Computed values

Ag2CuSn (Pmn21), (100)-oriented surface, 4.6-Å-thick slab by GGA-PBE → workfunction 4.4 eV
HfZrCN (R3m) by GGA-PBE → density of electronic states g(E) within roughly 0.4 eV on either side of the Fermi level 0.240 states/eV per atom
CdZnSnGeO6 (R3) by GGA-PBEsol (remark: doubtful: it relaxed to a cell whose proportions differ from the given one's by over 8%) → m_e* 0.16 m₀
In2AlSb3 (P3m1), neutral F interstitial defect, 24-atom supercell, referenced to the pure elements by PET-MAD-S 1.6 (machine-learned potential) → E_form -3.3 eV
BaReO3 (Pm-3m), Nb atom occupying a Re lattice site, dopant: Nb, 12.5% by GGA-PBE → density of electronic states g(E) within roughly 0.4 eV on either side of the Fermi level 0.511 states/eV per atom
Mg5Cd (C2/m) by LAK → density of electronic states g(E) within roughly 0.4 eV on either side of the Fermi level 0.331 states/eV per atom
CaNi2Si2 (I4/mmm), neutral Ca-site vacancy, 25-site supercell by GGA-PBE → average outward movement of the atoms coordinating the defect site -0.009 angstrom, max. displacement of host atoms 0.032 angstrom
NiSi (Pmmn), neutral Si-site vacancy, 32-site supercell by RPBE → density of electronic states g(E) within roughly 0.4 eV on either side of the Fermi level 0.237 states/eV per atom
InGa2P2As (I-4m2), S atom occupying an As lattice site, site fraction 1/5 by GGA-PBE → unit cell dimension a 4.052 angstrom, length of lattice vector c 17.34 angstrom, mean distance between the dopant and its 4 nearest neighbours 2.506 angstrom, ΔV_atom/V_atom 0.484 %
ZrTiVN3 (P3m1), Cl substituting for N (next to 3 Ti and 3 V), 8.33% Cl by GGA-PBEsol → unit cell dimension a 3.086 angstrom, length of lattice vector c 7.535 angstrom, mean distance between the dopant and its 6 nearest neighbours 2.417 angstrom, ΔV_atom/V_atom 5.273 %
HfAl3 (C2/m), Si atom occupying an Al lattice site (site 1 of 3), site fraction 1/24 by GGA-PBEsol → energy of substitution 0.0 eV
Ni3Fe, (111)-oriented slab, approximately 10 Å thick, with Pt on the outermost Ni sites by GGA-PBE → largest on-site spin moment 2.976 μB
ZrGe2SiO8 (C2/m), Bi atom occupying a Zr lattice site, site fraction 1/4 by MACE-MPA-0+D3(BJ) (machine-learned potential) → energy of substitution 7.4 eV
FeNiB2 (Pmn21), (010)-oriented surface, 5.1-Å-thick slab by GGA-PBEsol → mean nearest-neighbor separation 1.917 angstrom, slab thickness between the outermost nuclei 3.967 angstrom, shortest interatomic distance d_min 1.810 angstrom
Li2NbBiO6 (R3), Pb substituting for Li (site 1 of 2), 1 in 14 by GGA-PBEsol → unit cell dimension a 5.400 angstrom, length of lattice vector c 14.35 angstrom, mean distance between the dopant and its 6 nearest neighbours 2.258 angstrom, ΔV_atom/V_atom 2.285 %
CoNi2Si6 (P-3m1), (11-20) surface, 7.5 Å film by GGA-PBEsol → surface energy σ 1.6 J/m2
Pt2Ga3 (P-3m1), (0001)-oriented surface, 15.6-Å-thick slab by GGA-PBE → workfunction 4.3 eV
WMoSe2Te2 (P3m1), Bi atom occupying a Te lattice site (next to 3 Mo), site fraction 1/8 by PBE+D3(BJ) → unit cell dimension a 3.383 angstrom, length of lattice vector c 13.23 angstrom, mean distance between the dopant and its 3 nearest neighbours 2.865 angstrom, ΔV_atom/V_atom 0.030 %
In5Ga3Se5S3 (P1), neutral Se-on-In antisite (site 5 of 5), 32-atom cell by optB86b-vdW → total spin moment m_s of the cell 1 μB, largest on-site spin moment 0.323 μB
GeSe2 (Fdd2), (010) surface, 21.6 Å film by TPSS (remark: doubtful: it includes the strain energy of another functional's geometry) → surface energy σ 0.2 J/m2
InCu3O2 (R-3m), (0001) surface, 13.0 Å film by GGA-PBEsol → surface energy σ 0.1 J/m2
SnSi3 (Fmm2), (010)-oriented surface, d_slab = 4.8 Å, hydrogen termination by GGA-PBEsol → E_vac − E_CBM 4.0 eV
ZnTlGaO4 (R3m), (11-20)-oriented surface, 5.1-Å-thick slab by PBE+D3(BJ) (remark: doubtful: it includes the strain energy of another functional's geometry) → surface energy σ 1.0 J/m2
ZrTi2N3 (I4/mmm) by DFT-LDA (remark: doubtful: it includes the strain energy of another functional's geometry) → heat of formation -2.2 eV atom⁻¹